Computed values

Task: estimate the PBE0-D3(BJ)/SMD//B3LYP-D4 result for H3O⁺-assisted hydrolysis of GeCl3–OGeH3 (a cluster mimicking GeO2) at the Ge–O bond in water (3 further explicit waters, etchant at 1 mol/L, associative path) (remark: this method missed its lab check).
Answer: reactant-complex free energy at 25 °C, referenced to the free reactants 35.2 kJ mol⁻¹, free energy of the Ge–O bond-forming transition state TS1 relative to the isolated reactants at 25 °C 62.7 kJ mol⁻¹, ΔG for forming the first intermediate, an adduct, from the separate reactants at 25 °C 62.5 kJ mol⁻¹, G_rel of intermediate 2 (adduct, 25 °C, reference: reactants at infinite separation) 68.8 kJ mol⁻¹, relative Gibbs energy of intermediate 3 (adduct, 25 °C, separated reactants = 0) 52.4 kJ mol⁻¹ and free energy of the Ge–O bond-breaking transition state TS4 relative to the isolated reactants at 25 °C 65.7 kJ mol⁻¹

Task: estimate the B2GP-PLYP-D3(BJ)//ωB97X-D3(BJ) result for the gas-phase dissociation SiMe2(nBu) → SiMe2 + nBu (remark: not checked against measurements).
Answer: BDE at 0 K 2.56 eV

Q: What does rev-vdW-DF2 give for Al(CH3)ClI on Al/Sc-terminated Al3Sc(111) (remark: some starts fell apart, so it may be short-lived)?
A: The change in zero-point energy upon adsorption is 0.01 eV, the Bader net charge Q_ads is -0.84 e, the ΔΦ upon adsorption (1 adsorbate per 1.16 nm²) is 0.10 eV and the highest unscaled harmonic adsorbate frequency ω_max is 3018 1/cm.

Q: What does r2SCAN molecular dynamics give for one impact of a neutral 50 eV Ar atom on HfO2(-111) (monoclinic, clean surface) (incident along the normal, on a line that passes 0.80 Å from O 1.2 Å below the top and 1.59 Å from Hf 1.2 Å below the top, slab at 0 K, depths below the host's highest atom, negative above it) (remark: one trajectory, not a mean)?
A: The projectile kinetic energy E_k at time 0.8 fs is 50.03 eV, the projectile kinetic energy E_k at time 5 fs is 50.05 eV, the projectile kinetic energy E_k at time 9.2 fs is 49.89 eV, the projectile kinetic energy E_k at time 13.4 fs is 48.58 eV, the projectile kinetic energy E_k at time 17.7 fs is 41.78 eV and the projectile kinetic energy E_k at time 22.7 fs is 24.04 eV.